Calculated properties

Calculations on the etch step (*Ge)(*GeH)2Ge• + CH3F(g) → (*Ge)(*GeH)2GeF + CH3(g) (the dangling bond taking F from CH3F) on H-Ge(110) surface with each top Ge atom singly terminated (periodic slab with a lateral area of 1.36 nm²) with rev-vdW-DF2//r2SCAN+rVV10 (remark: r2SCAN+rVV10 missed its lab check on barriers; semilocal DFT tends to lower or remove radicals' barriers) yield a forward barrier from the adsorbed state of 0.89 eV, a ΔETS vs. isolated reactants of 0.72 eV, a reverse activation energy relative to the adsorbed products of 0.68 eV and an overall activation energy (maximum energy rise from any state to any later state, desorption included) of 0.89 eV.
With HSE06-D3(BJ)//r2SCAN+rVV10, we obtain for the etch step (*Si)3Si(OH) + H2O(g) + NH3(g) → (*Si)2Si(OH)2 + *SiH + NH3(g) (H2O breaking the Si-Si back bond, with NH3 as the proton's relay) on H-Si(111) surface with each top Si atom singly terminated (periodic slab with a lateral area of 1.15 nm²) (remark: r2SCAN+rVV10 missed its lab check on barriers; a higher saddle may lie on the way; the saddle covers only part of the step) a forward barrier from the adsorbed state of 2.30 eV, a ΔETS vs. isolated reactants of 1.32 eV and a reverse activation energy relative to the adsorbed products of 1.55 eV.
Calculations on the reaction Si-N-H* + Si2Cl6 → Si-N-Si(SiCl3)Cl2* + HCl (next cycle's ligand exchange; following N-H* + SiCl4 → N-SiCl3* + HCl and then N-SiCl3* + NH3 → N-SiCl2(NH2)* + HCl and then N-SiCl2(NH2)* + NH3 → N-SiCl(NH2)2* + HCl and then N-SiCl(NH2)2* + NH3 → N-Si(NH2)3* + HCl; the grafted Si is bonded to one NH of the surface; SiCl3 = trichlorosilyl) on β-Si3N4(0001) with 6.0 NH2 and 6.0 NH per nm² (1.50 nm² cell) with r2SCAN+rVV10 (remark: this method missed its lab check on barriers) yield a forward barrier from the adsorbed state of 0.35 eV, a ΔETS (vs. separated reactants) of -0.67 eV, a reverse activation energy relative to the adsorbed products of 0.09 eV and an overall activation energy (maximum energy increase from any state to any later state, including desorption) of 0.69 eV.
With r2SCAN+rVV10, we obtain for the reaction O-H* + O-Mn(iPr-amd)* → (O)2Mn* + HiPr-amd (later ligand exchange; following O-H* + Mn(iPr-amd)2 → O-Mn(iPr-amd)* + HiPr-amd; the grafted Mn is bonded to one O and one OH of the surface; iPr-amd = N,N'-diisopropylacetamidinato) on amorphous SiO2 with 4.1×10¹⁴ OH/cm² (1.45 nm² slab cell) (remark: this method missed its lab check on barriers; a second program differs on some of this step's energies; one patch of a glass that a learned potential made) an Ea of 0.16 eV, a reverse activation energy from the adsorbed products of 0.53 eV and an overall activation energy, largest rise from any state to a later one, with desorption included of 1.84 eV.